Calculated properties

Within r²SCAN-D4//ωB97X-D3(BJ), the gas-phase oxidative-addition pathway from Pt(CH<sub>3</sub>)<sub>2</sub>(CO) + Si<sub>2</sub>H<sub>6</sub> to Pt(SiH<sub>3</sub>)<sub>2</sub>(CH<sub>3</sub>)<sub>2</sub>(CO) (remark: the same calculation in ωB97M-V missed its lab check on transition metals' reaction enthalpies; a species has a lower, rearranged form; the bond is only partly broken in the product) is found to have a reaction enthalpy at 298 K of -111.9 kJ/mol.
An O atom (bonded to 1 Ga and 2 Zn; 3.54 Å from the defect) at interstitial H (charge -1; as a hydroxyl; nearest metals Zn at 2.5 Å, Zn at 2.7 Å, Zn at 2.8 Å, Ga at 2.9 Å and Ga at 3.0 Å) in a-GaZnO (Ga:Zn = 1:2) was studied in LAK on r²SCAN geometries (remark: such values missed their lab check; a learned potential made the glass; it may ionize in a larger cell; metals trap two of the electrons, and in HSE06 such forms are almost never as stable as charge +1), where its quadrupole coupling C_Q of ¹⁷O equals 2.43 MHz.
the gas-phase ligand exchange Cu(dmap)2 + Si2H6 → CuH(dmap) + CH3N(CH3)CH2CH(CH3)OSiH2SiH3 (dmap: 1-dimethylamino-2-propoxide) was studied in PBE0-D3(BJ)//ωB97X-D3(BJ) (remark: not checked against measurements; the saddle lies below the separated products), where its activation enthalpy at 298 K (from separated reactants, doublet path) equals 9.0 kJ/mol.
Within PBE0-D3(BJ)//ωB97X-D3(BJ), the gas-phase dissociative electron attachment e⁻ + Re(O)Me → ReMe⁻ + O (remark: not checked against measurements; includes a large, rough spin-orbit shift) is found to have a thermochemical threshold energy at 0 K of 5.89 eV.
*CFO → *CO + *F over Ir(211) was studied in harmonic transition-state theory on optB88-vdW//rev-vdW-DF2 (remark: the same calculation in rev-vdW-DF2 missed its lab check on barriers; the saddle is mainly another motion than the bond's breaking), where its log10 of the forward rate constant in s⁻¹ (200 °C) equals 8.0, its log10 of the forward rate constant in s⁻¹ (300 °C) equals 9.0, its log10 of the forward rate constant in s⁻¹ (400 °C) equals 9.6 and its log10 of the backward rate constant in s⁻¹ (300 °C, per site at unit coverages) equals -1.6.
Within DD-RSH-CAM, Se on O's site in MgO (Fm-3m) is found to have an emission width at 300 K (electron capture at charge +1) of 0.72 eV.
the transition state of the gas-phase reaction Ru(C2H5)Cp(CO)2 + cyclo[OSiH2OSiH2OSiH2] → Ru(OSiH2OSiH2OSiH2CH2CH3)Cp(CO)2 (singlet path; second reactant: a molecular model of a siloxane ring of three Si; surface modeled: silica) was studied in ωB97X-D3(BJ), where its Si-C distance (forming bond) equals 1.95 Å and its Si-C Mayer bond order (forming bond) equals 0.94.
The point defect Sn<sub>Ti</sub> in anatase (titanium(IV) oxide) (charge +1, spin 1/2, about C2v symmetry, nucleus: O with 2 Ti at 2.13 Å and 1 Sn at 2.19 Å, with the most spin) was studied in HSE06, where its net p spin on the atom (in its PAW sphere) equals 0.701 electrons.
Within HSE06 on r²SCAN+rVV10 geometries, Gd-doped layered hexagonal AlN (16.7% of cation sites, layers held flat) (clamped to the wurtzite phase's (0001) plane at -2% biaxial strain, one quasi-random Al40Gd8N48 cell) (remark: this method missed its lab check; 4f levels left out) is found to have a theoretical band gap (counting any defect levels) of 3.21 eV.
Within PBE0-D3(BJ)//ωB97X-D3(BJ), the W(CO)<sub>4</sub>(NH<sub>3</sub>) + CO dissociation channel of the isolated W(CO)<sub>5</sub>(NH<sub>3</sub>) molecule (remark: not checked against measurements) is found to have a bond dissociation energy at 0 K of 1.91 eV.
a free pair of neutral argon and copper atoms (lowest electronic state found, spin-unrestricted) was studied in scalar-relativistic Hartree-Fock (remark: unlike r2SCAN's), where its net number of unpaired spins (0.25 Å apart) equals 3 and its net number of unpaired spins (0.35 Å apart) equals 3.
gaseous InCl2(NH2) (name: amidodichloroindium) was studied in ωB97M-V//ωB97X-D3(BJ), where its change in the cation's energy on relaxing from the neutral's geometry equals -0.83 eV and its change in the anion's energy on relaxing from the neutral's geometry equals -1.26 eV.
Within PBEsol ΔSCF on r²SCAN+rVV10 geometries, a C atom (bonded to 3 H and C) of intact adsorbed HNEtMe on bare, unpassivated NiSi(010) (space group No. 62, Pnma setting, b shortest) (coverage 0.89 per nm²) (remark: not checked against measurements; the thin slab distorts; the surface is metastable, as it has a lower form; the hole is probably overscreened in this small cell) is found to have a core-level C 1s binding-energy shift (relative to C bonded to 3 H and C in gaseous HNEtMe, after adding the adsorbate-free surface's work function) of -0.09 eV.
Within PBEsol on r²SCAN+rVV10 geometries, a vacuum-separated HfO<sub>2</sub> (001) slab containing 4 cation planes and constructed from the tetragonal structure (space group P42/nmc) (indexed on a 3.6 × 3.6 × 5.2 Å cell, with 2 × (O replaced by 2 F) on each face per 25 Å² cell) (remark: not checked against measurements; the film left that phase as it relaxed, and what it became depends on the search) is found to have an excess energy per surface area (mean of both faces, relative to the crystal and free HF and H2O at 0 K) of -1.215 J/m², an energy relative to the bulk monoclinic (P21/c) phase and free HF and H2O at 0 K of -347.3 meV per cation, an energy change from the bare film (per O replaced by 2 F, taking up HF and giving off H2O, negative if favorable) of -2.097 eV and a magnitude of the difference between its faces' vacuum levels of 0.01 eV.
Within RPBE//rev-vdW-DF2, the reaction Rh(EtCp)(cod)* → Rh(cod)* + (EtCp)* on Rh(111) (cod: 1,5-cyclooctadiene) (remark: the path may rise further; only an estimate, as no saddle converged) is found to have an energy of the transition state relative to the gas-phase reactant of 1.12 eV.
An O atom (bonded to 1 In and 3 Ga; 3.04 Å from the defect) at an O vacancy (charge 0; the missing O was bonded to 1 In and 2 Ga; nearest metals Ga at 1.7 Å, Ga at 1.7 Å, In at 2.5 Å, In at 2.9 Å and Ga at 3.2 Å) in a-InGaO (In:Ga = 1:1) was studied in LAK on r²SCAN geometries (remark: such values missed their lab check; a learned potential made the glass), where its quadrupole coupling C_Q of ¹⁷O equals 3.67 MHz.
An O atom (neighbours Ga at 1.80 Å (which has 4 O), Ga at 1.85 Å (4 O), In at 2.16 Å (6 O); 3.65 Å from the defect) at an O vacancy holding one H (charge +1; as H on metal; the missing O was bonded to 1 In, 1 Ga and 2 Zn; nearest metals Zn at 1.8 Å, In at 2.2 Å, Zn at 2.3 Å, Zn at 3.0 Å and Ga at 3.1 Å) in InGaZnO<sub>4</sub> quenched into the amorphous state at 3 K ps⁻¹ was studied in LAK on r²SCAN geometries (remark: such values missed their lab check; a learned potential made the glass), where its quadrupole coupling C_Q of ¹⁷O equals 4.90 MHz and its field-gradient asymmetry η equals 0.39.
Within rev-vdW-DF2, the reaction Ta((CH3)3CNH)(NH3)* → Ta((CH3)3CNH2)(NH2)* on N-terminated ε-TaN(10-11) is found to have a N-H distance in the transition state (breaking bond) of 1.27 Å, a N-H distance in the transition state (forming bond) of 1.40 Å, a magnitude of the transition state's imaginary frequency (rigid slab) of 1143 cm-1, a net Bader charge on the adsorbate in the transition state of 0.83 e and a zero-point correction to the forward barrier of -0.11 eV.
Within harmonic transition-state theory on r²SCAN+rVV10//rev-vdW-DF2, the reaction CH<sub>2</sub>CC* + O* → CHCC* + OH* on the Ru(10-15) surface (remark: the same calculation in rev-vdW-DF2 missed its lab check on barriers; a much lower path may exist) is found to have a log10 of the forward rate constant in s⁻¹ (200 °C, per site at unit coverages) of -6.3, a log10 of the forward rate constant in s⁻¹ (300 °C, per site at unit coverages) of -2.9, a log10 of the forward rate constant in s⁻¹ (400 °C, per site at unit coverages) of -0.5 and a log10 of the backward rate constant in s⁻¹ (300 °C, per site at unit coverages) of 0.7.
Within RPBE//rev-vdW-DF2, H elimination from adsorbed cyclo[C(CHC)CCHCHCH] to adsorbed cyclo[C(CHC)CCCHCH] plus adsorbed H on the Al-terminated RuAl(100) surface (remark: not checked against measurements) is found to have a reaction energy (each species adsorbed separately) of 0.44 eV.
VOCl<sub>3</sub>/hydroxylated α-Al<sub>2</sub>O<sub>3</sub>(0001), bridging OH density 15.3 nm⁻² (coverage 0.73 per nm², intact) was studied in RPBE-D3//r²SCAN+rVV10 (remark: not checked against measurements), where its adsorption energy (negative if bound) equals -0.57 eV.
Within r²SCAN-D4/SMD//B3LYP-D4, Si–O bond cleavage in Si(OSiH<sub>3</sub>)F<sub>2</sub>-OSiH<sub>3</sub> (a cluster model of SiO<sub>2</sub>) by H<sub>2</sub>SO<sub>4</sub> in aqueous solution (3 further explicit waters, etchant at 1 mol/L, its parts already together, associative path) (remark: this method missed its lab check) is found to have a Gibbs energy barrier at 25 °C (largest rise from the reactants or any minimum reached first) of 69.0 kJ/mol and a log10 of the Eyring rate per bond in s⁻¹ (25 °C, 1 mol/L of preassociated etchant) of 0.7.
wolfram (Im-3m) (in biaxial tension in (111), equal strains in the plane, free along its normal) was studied in r2SCAN, where its lowest phonon frequency (over a small supercell's wavevectors without the translations, negative if imaginary, at 10% biaxial strain) equals 2.17 THz.
gaseous HfCl(NH2)2 (name: diamidochlorohafnium) was studied in binary-encounter-Bethe (BEB) theory on Hartree-Fock orbitals with an ωB97M-V threshold (remark: not checked against measurements; Hartree-Fock's electronic state may differ from DFT's), where its total electron-impact ionization cross section at 50 eV equals 12.3 Å², its total electron-impact ionization cross section at 70 eV equals 12.9 Å², its total electron-impact ionization cross section at 100 eV equals 12.4 Å², its total electron-impact ionization cross section at 200 eV equals 9.78 Å², its total electron-impact ionization cross section at 500 eV equals 5.72 Å² and its total electron-impact ionization cross section at 1000 eV equals 3.46 Å².